Computed values

[DFT (PBEsol)] In₂AgNaTe₄(100) surface (I-42m, no. 121), film thickness 6.4 Å: electron affinity = 4.09 eV
[r2SCAN meta-GGA] HfRb₂F₆(11-20) surface (P-3m1, no. 164), film thickness 9.1 Å: electron affinity = 1.50 eV
[WC] GaSrN(100) surface (P4/nmm, no. 129), film thickness 3.8 Å: electron affinity = 1.63 eV
[r2SCAN meta-GGA] TeSe₂, Cl substituting for Se (Cl_{Se}) in a sheet, site fraction 1/24 (remark: doubtful): electron affinity = 4.90 eV
[HISS] wolframite-type MoMgO₄(001) surface (P2/c, no. 13), film thickness 7.3 Å: electron affinity = 4.22 eV
[HSE06 hybrid DFT] VCa₃N₃(001) surface (Cmcm, no. 63), film thickness 7.5 Å: electron affinity = 2.60 eV
[HISS] InNbO4 (C2/m), (110) surface, 11.1 Å film: electron affinity = 2.84 eV
[HSE06 hybrid DFT] CuGeO₃(010) surface (P2₁/c, no. 14), film thickness 6.8 Å: electron affinity = 4.78 eV